ZrIr4Ga3 (P4/mmm) by r²SCAN -> interband contribution to ε2 at 3 eV 19, interband contribution to ε2 at 5 eV 11
AuOP2Pr2 (C2/m, #12) by r²SCAN -> interband contribution to ε2 at 0.5 eV 3.8, interband contribution to ε2 at 0.75 eV 8.3, interband contribution to ε2 at 1 eV 4.9, interband contribution to ε2 at 1.25 eV 3.9, interband contribution to ε2 at 1.5 eV 6.8, interband contribution to ε2 at 2 eV 7.3